Simulation summary

DFT-PBEsol gives interstitial oxygen at the basal-plane ⟨a⟩-type edge dislocation in Ru (space group No. 194) (Burgers vector 1/3⟨11-20⟩, line along ⟨1-100⟩, glide plane (0001), one defect per 9.3 Å of line) a distance from O to its nearest atom (in the bulk) of 1.86 Å and a Löwdin charge of O (in the bulk) of -0.47 e.

DFT (r2SCAN) gives substitutional O on the N site at a pure-edge threading dislocation (b = a) in GaN (space group No. 186) (Burgers vector 1/3⟨11-20⟩, line along [0001], glide plane (1-100), core structure: 5/7 ring, one defect per 10.4 Å of line) a distance from O to its nearest atom (in the bulk, charge +1) of 2.03 Å and a Löwdin charge of O (in the bulk, charge +1) of -0.66 e.

DFT-PBEsol predicts that interstitial O at the 1/2⟨111⟩ edge dislocation in Ta (space group Im-3m) (Burgers vector 1/2⟨111⟩, line along ⟨112⟩, glide plane (110), one defect per 8.0 Å of line) has a distance from O to its nearest atom (at the core) of 2.11 Å, a Löwdin charge of O (at the core) of -0.50 e, a distance of its best site from the core's centre of 3.1 Å and an excess Voronoi volume of its best site in the clean core of 2.5 %.

DFT-PBEsol gives O interstitial at the 1/2⟨111⟩ edge dislocation in Mo (space group No. 229) (Burgers vector 1/2⟨111⟩, line along ⟨112⟩, glide plane (110), one defect per 7.7 Å of line) a distance from O to its nearest atom (in the bulk) of 1.94 Å and a Löwdin charge of O (in the bulk) of -0.55 e.